Calculated properties

Task: estimate the r²SCAN on r²SCAN+rVV10 geometries result for an O atom (in O3Ru; bonded to Ru, and to Pt of the surface; one of 2 alike) of the adsorbed product of the step RuO4 → RuO3* + O* on adsorbate-free Pt (111) facet (adsorbed at a surface density of 0.94 × 10¹⁴ per cm²) (remark: the program warned about the relaxation's electronic state; the product may have lower forms).
Answer: ground-state QTAIM charge of O -0.68 e, O Bader charge (core-hole state, incl. hole charge) -0.55 e and gain in QTAIM electron population of the adsorbate due to the core hole (exaggerates the charge transfer) 0.90

Q: What does HSE06 give for an O vacancy in amorphous InGaZnO4 of low density (5.24 g/cm³) (168-atom sample no. 1, Fermi level at the conduction band minimum, against ½O2) (remark: a learned potential made the glass; not checked against measurements; corrected for the glass's own relaxation)?
A: The E$_{form}$,min + E$_{mig}$ (long-range), charge +2 is 4.14 eV.

Q: What does r²SCAN + SOC give for Ti$_2$Sn$_3$ (Cmce, #64) (at the r2SCAN equilibrium geometry, lattice constants ordered a < c < b)?
A: The areal ballistic conductance for transport normal to the (111) plane is 0.235 ×10¹⁵ S/m².

Q: What does HSE06 give for Mn on Si's site in diamond cubic Si (Fd-3m) (charge +1, spin 1, about Td symmetry, nucleus: Si with 3 Si at 2.35 Å and 1 Mn at 2.49 Å, 2.49 Å from the atom with the most spin, mean of 4 alike) (remark: may be spin-contaminated)?
A: The Voronoi spin population of the atom is -0.263 electrons, the integrated s spin density inside the atomic PAW sphere is -0.015 electrons, the PAW-sphere p spin population of the atom is -0.122 electrons and the d-orbital spin population in the atom's PAW sphere is 0.001 electrons.

Task: estimate the PBEsol result for Mg+W co-substituted Hf$_{0.5}$Zr$_{0.5}$O$_2$ with the tetragonal P42/nmc structure (cation-site fractions: 3.12% Mg, 3.12% W) (fully relaxed, single Hf$_{15}$Zr$_{15}$MgWO$_{64}$ SQS) (remark: not checked against measurements; the atoms moved further after the cell was relaxed, which leaves some stress).
Answer: min(a$_{pc}$, b$_{pc}$, c$_{pc}$) 5.054 Å, intermediate-length cell edge in the pseudocubic setting 5.057 Å and longest pseudocubic axis 5.184 Å

Q: What does LAK on r²SCAN geometries give for an O atom (bonded to 3 In; 3.28 Å from the defect) at an O vacancy (charge 0; the missing O was bonded to 3 In; nearest metals In at 1.8 Å, In at 1.8 Å, In at 2.5 Å, In at 3.4 Å and In at 3.7 Å) in amorphous In$_2$O$_3$ (a-In$_2$O$_3$) (remark: such values missed their lab check; a learned potential made the glass)?
A: The C_Q(¹⁷O) is 3.96 MHz.

Q: What does transition-state theory on optB88-vdW//r²SCAN+rVV10 give for the reaction [C4H10N]* + Hf(NMe2)4 → NMe2* + [C4H10N]Hf(NMe2)3 (Hf(NMe2)4 = tetrakis(dimethylamido)hafnium) at a full inhibitor layer of butylamine (bound by BuNH2 → C4H10N* + ½ H2; 6.1 per nm²) on bare Cu(111) (1.48 nm² cell, gas at 10 Pa) (remark: not checked against measurements; a surface atom is drawn up, over an unknown barrier; an inhibitor lifts off the surface, over an unknown barrier; from a constrained structure, not a true saddle; includes a rearrangement of the surface; the top may be a constrained point on the way into the layer; with estimated vibrations)?
A: The Arrhenius activation energy E$_a$ with the adsorbed state as initial state, T = 250 °C is 2.91 eV, the log10 of the rate constant from the adsorbed state in s⁻¹ at 250 °C is -18.1 and the log10 of the fraction of impinging molecules that react at 250 °C is -32.0.

Q: What does r²SCAN give for rock salt AlN with Zn on 8.33% of the cation sites and Si on 8.33% of the cation sites (stress-free, one quasi-random Al40Zn4Si4N48 cell) (remark: the same calculation in HSE06 missed its lab check)?
A: The theoretical bandgap energy (counting any defect levels) is 4.2 eV.

Q: What does r²SCAN give for an O atom (bonded to 4 Zn; 3.88 Å from the defect) at interstitial H (charge -1; as H on metal; nearest metals Zn at 1.6 Å, Zn at 1.9 Å, In at 2.9 Å, Zn at 3.0 Å and Zn at 3.0 Å) in In-Zn-O in the amorphous phase (In:Zn at. ratio 1:3) (remark: such values missed their lab check; a learned potential made the glass; usually not the lowest form at this charge)?
A: The C_Q(¹⁷O) is 2.77 MHz and the EFG tensor asymmetry is 0.83.

Task: estimate the optB86b-vdW on r²SCAN geometries result for Ni diffusion via vacancies in MoSi$_2$ (I4/mmm, #139) (replacing molybdenum, paired with a vacancy on the Mo sublattice, rich limits from elemental solids or vacancy formation energy falling to zero, secondary compounds ignored) (remark: the same calculation in r2SCAN missed its lab check; may not be converged with the cell's size; an upper bound; diffusion in real samples may be far faster).
Answer: Mo-rich activation energy for diffusion via equilibrium vacancies 9.15 eV and Si-rich activation energy for diffusion via equilibrium vacancies 7.77 eV

Q: What does r²SCAN give for hexagonal Laves phase LuOs$_2$ (remark: not checked against measurements)?
A: The (ħω_p,a)² is 11.0 eV² and the ħ²ω_p² (Drude, E ∥ c) is 27.3 eV².

Q: What does r²SCAN+rVV10 give for one Sb atom on a free-standing h-BN monolayer with a four-atom vacancy (one N atom plus its three nearest neighbors removed) (in its adsorbed configuration)?
A: The Bader charge on the Sb atom is 1.68 e, the Hirshfeld spin population of Sb, N↑ − N↓ is 0.01 Bohr magnetons, the net spin magnetization is 1 Bohr magnetons and the closest Sb–N distance is 1.97 Å.

Q: What does RPBE-D3//r²SCAN+rVV10 give for N adsorbed on Ge(100)-(2×1):Cl, one Cl per dimer atom (adsorbate surface density 0.78 × 10¹⁸ m⁻²) (remark: not checked against measurements; distant slab atoms move, so it may depend on the cell's size; a bond of the surface opens)?
A: The adsorption energy, negative when adsorption is favourable is -3.66 eV and the adsorption energy relative to ½ N$_2$ is 1.40 eV.

Task: estimate the ωB97X-D3(BJ) result for the product complex of the gas-phase protolysis NiCp2 + HI → NiCpI + CpH (triplet multiplicity).
Answer: Ni-C bond length (bond that breaks during the reaction) 2.48 Å, Ni-C Mayer bond order (bond broken by the reaction) 0.43, H-I bond length (bond that breaks during the reaction) 5.27 Å, H-I Mayer bond order (bond broken by the reaction) 0.00, Ni–I distance (bond formed in the reaction) 2.50 Å and Mayer bond order of the Ni–I bond formed in the reaction 0.96

Task: estimate the a mean-field microkinetic model on r²SCAN+rVV10//rev-vdW-DF2 (worse than guessing on published processes) result for thermal Rh ALD on Rh(111) (Rh(Me-amd)(CO)$_2$ + Zn(C$_2$H$_5$)$_2$) (doses: 10 Pa for 2 s then 100 Pa for 10 s, with 5 s purges, Me-amd: N,N'-dimethylacetamidinate) (remark: this model missed its lab check; the model has no sink for the precursor's carbon, so any that stays limits growth; the slab's lower magnetic state isn't used; no growth of Rh, with solid C favoured; that may be false, as this functional puts deposition too far uphill).
Answer: net GPC (Rh, 100 °C) 0.00 atoms/nm²

Task: estimate the scalar-relativistic r²SCAN result for an isolated pair of neutral Al and Au atoms (lowest electronic state found, the interaction energy over the bare nuclei's repulsion) (remark: not checked against measurements).
Answer: φ(r = 0.25 Å) 0.163, φ(r = 0.3 Å) 0.125, φ(r = 0.35 Å) 0.0984, φ(r = 0.4 Å) 0.0785, φ(r = 0.45 Å) 0.0630 and φ(r = 0.5 Å) 0.0507

Q: What does harmonic transition-state theory on RPBE//rev-vdW-DF2 give for decomposition of surface-bound Ni(PF$_3$) to Ni* and PF$_3$* on Al/Ni-terminated NiAl (110) (remark: an earlier saddle may be higher; the saddle is mainly another motion than the bond's breaking)?
A: The log10 k$_{fwd}$ (s⁻¹) at 200 °C is 1.3, the log10 k$_{fwd}$ (s⁻¹) at 300 °C is 3.2, the log10 k$_{fwd}$ (s⁻¹) at 400 °C is 4.5 and the lg(k$_{rev}$/s⁻¹) at 300 °C, site-normalised, unit coverages is 7.7.

Q: What does LAK on r²SCAN geometries give for an O atom (bonded to 1 In, 2 Ga and 1 Zn at 1.85 to 2.62 Å) in amorphous InGaZnO_x (In/Ga/Zn molar ratio 2/2/1) (no defects, quench #6) (remark: such values missed their lab check; a learned potential made the glass)?
A: The C_Q(¹⁷O) is -3.85 MHz.

Q: What does r²SCAN-D4//ωB97X-D3(BJ) give for the gas-phase dissociative ionization e⁻ + Hf(NH2)(NMe2)2 → Hf(NH2)(NMe2) + NMe2⁺ + 2 e⁻ (remark: not checked against measurements; a ground state's spin is unsure; the ion is taken intact, though it has a lower isomer)?
A: The thermochemical threshold at 0 K is 12.65 eV.

Q: What does r²SCAN+rVV10 give for one Xe atom in borophosphosilicate glass (Si$_{28}$B$_6$P$_4$O$_{75}$, B:P:Si = 3:2:14) (solute at rest in its lowest-energy site in one amorphous cell, centred 2.86 Å from the nearest atom of the solute-free host, minimum solute–host separation r(Xe–O) = 3.22 Å) (remark: the glass is a bond-switching model)?
A: The Xe Bader charge is 0.05 e, the maximum displacement d$_{max}$ of any glass atom is 1.14 Å, the glass deformation energy E$_{def}$ is 0.16 eV and the residual deformation energy of the host after guest removal is 0.04 eV.

Q: What does r²SCAN give for interstitial F in amorphous In-Ga-Zn-O with an In:Ga:Zn atomic ratio of 3:1:1 (fluoride site in the -1 state, F bound to 3 In (2.23, 2.35, 2.52 Å), E$_F$ at the CB edge, vs. ½F$_2$) (remark: a learned potential made the glass; not checked against measurements; one site in one model)?
A: The defect formation energy, q = -1 is -3.05 eV.

Q: What does rev-vdW-DF2 give for S_ad on the (110) face of Mo (1.8 S atoms per nm², energetically preferred site)?
A: The S z-coordinate relative to the top atoms of the clean slab (positive towards vacuum) is 1.73 Å, the r(S–nearest Mo) is 2.39 Å and the S Bader charge is -0.81 e.

Q: What does HSE06 on r²SCAN geometries give for an O atom (of a hydroxyl; neighbours Ga at 1.97 Å (which has 5 O), Ga at 2.03 Å (5 O); H at 0.976 Å; 0.98 Å from the defect) at interstitial H (charge +1; as a hydroxyl; nearest metals Ga at 2.5 Å, Ga at 2.5 Å, Ga at 2.7 Å, Ga at 2.7 Å and Ga at 2.8 Å) in amorphous InGaZnO_x (In/Ga/Zn molar ratio 1/4/1) (remark: such values missed their lab check; a learned potential made the glass)?
A: The C_Q(¹⁷O) is -5.98 MHz and the EFG tensor asymmetry is 0.51.

Q: What does ωB97M-V//r²SCAN+rVV10 give for the reaction N-H* + SiMe3(NMe2) → N-SiMe3* + HNMe2 (first ligand exchange) on beta-Si$_3$N$_4$ (10-10) surface, 4.5 NH$_2$/nm² + 4.5 NH/nm² (1.32 nm² supercell) (remark: not checked against measurements)?
A: The E$_{ads}$ before reaction (negative = bound) is -0.79 eV, the energy of reaction between isolated reactants and isolated products is -0.12 eV, the reaction energy ΔE, separated reactants → separated products, at the most favorable site found is -0.23 eV, the E$_{rxn}$ with the gaseous product still adsorbed, relative to the separated reactants is -0.61 eV and the desorption energy of the gaseous product is 0.49 eV.